DFT results

Within r2SCAN, WPt3Zn2 (space group #123) is found to have an electronic DOS in a window of about ±0.2 eV centered on the Fermi energy of 0.390 states/eV per atom.
Within PBEsol, Sr2AuAl (space group R3m) is found to have an electronic DOS in a window of about ±0.2 eV centered on the Fermi energy of 0.853 states/eV per atom, an average band velocity magnitude at E_F of 3.507 10⁵ m/s, an arithmetic mean of the Voigt and Reuss shear moduli of 9.54 GPa, a Hill Young's modulus E_H of 25.06 GPa, a C11 of 55.01 GPa and a C12 of 22.03 GPa.
Within HSE06, MgLaScCd (space group #216) (ε_[100] = +2%, uniaxial) is found to have an electronic DOS in a window of about ±0.2 eV centered on the Fermi energy of 0.849 states/eV per atom, an average band velocity magnitude at E_F of 3.043 10⁵ m/s, an E_strain of 2.386 meV/atom and an applied uniaxial stress (σ > 0 for tension) of 1.434 GPa.
Cu4ZnAl (space group #12) was studied in PBEsol, where its electronic DOS in a window of about ±0.2 eV centered on the Fermi energy equals 0.273 states/eV per atom, its arithmetic mean of the Voigt and Reuss shear moduli equals 43.59 GPa, its Hill Young's modulus E_H equals 118.9 GPa, its ν (Hill average) equals 0.364, its speed of sound (longitudinal, polycrystalline) equals 5.078 km/s and its transverse wave speed c_T in a polycrystalline solid equals 2.345 km/s.
Ca4Cd (space group I4/m) was studied in LDA, where its electronic DOS in a window of about ±0.2 eV centered on the Fermi energy equals 1.081 states/eV per atom, its arithmetic mean of the Voigt and Reuss shear moduli equals 10.48 GPa, its Hill Young's modulus E_H equals 27.23 GPa, its C11 equals 32.89 GPa, its C12 equals 18.01 GPa and its C13 equals 15.70 GPa.
TiPdP (space group #189) was studied in HSE06, where its electronic DOS in a window of about ±0.2 eV centered on the Fermi energy equals 0.487 states/eV per atom.
Within PBEsol, CdSnGe2P4 (space group I-4) is found to have an electronic DOS in a window of about ±0.2 eV centered on the Fermi energy of 0.328 states/eV per atom.
Within WC, TaNi (space group #123) is found to have an electronic DOS in a window of about ±0.2 eV centered on the Fermi energy of 0.929 states/eV per atom, an average band velocity magnitude at E_F of 4.537 10⁵ m/s, an arithmetic mean of the Voigt and Reuss shear moduli of 70.51 GPa, a Hill Young's modulus E_H of 192.9 GPa, a C11 of 358.9 GPa and a C12 of 173.3 GPa.
Within PBEsol, ScPtCo4 (space group #216) is found to have an electronic DOS in a window of about ±0.2 eV centered on the Fermi energy of 1.246 states/eV per atom, an electron spin polarization in an energy window around E_F of -76.36 %, an arithmetic mean of the Voigt and Reuss shear moduli of 83.15 GPa, a Hill Young's modulus E_H of 219.5 GPa, a C11 of 301.9 GPa and a C12 of 154.0 GPa.
Within OFR2, Sr2MgAg (space group #99) is found to have an electronic DOS in a window of about ±0.2 eV centered on the Fermi energy of 0.558 states/eV per atom and an average band velocity magnitude at E_F of 4.790 10⁵ m/s.
MgScCu3Ag (space group #160) was studied in HSE12s, where its electronic DOS in a window of about ±0.2 eV centered on the Fermi energy equals 0.419 states/eV per atom.
SrMgZn (space group P4/nmm) was studied in PBEsol, where its electronic DOS in a window of about ±0.2 eV centered on the Fermi energy equals 0.676 states/eV per atom.
YGaSi2 (space group P4/mmm) was studied in MS-B86bl, where its electronic DOS in a window of about ±0.2 eV centered on the Fermi energy equals 0.367 states/eV per atom.
Within r2SCAN, CaBi (space group #194) is found to have an electronic DOS in a window of about ±0.2 eV centered on the Fermi energy of 0.335 states/eV per atom and an average band velocity magnitude at E_F of 7.830 10⁵ m/s.
Fe2Co (space group I4/mmm) (at 12 GPa) was studied in LDA, where its electronic DOS in a window of about ±0.2 eV centered on the Fermi energy equals 0.752 states/eV per atom, its average band velocity magnitude at E_F equals 3.740 10⁵ m/s, its electron spin polarization in an energy window around E_F equals -28.56 % and its max. atomic spin moment m_s equals 2.513 Bohr magnetons.
LaAuInGe2 (space group #119) was studied in HSE06, where its electronic DOS in a window of about ±0.2 eV centered on the Fermi energy equals 0.254 states/eV per atom.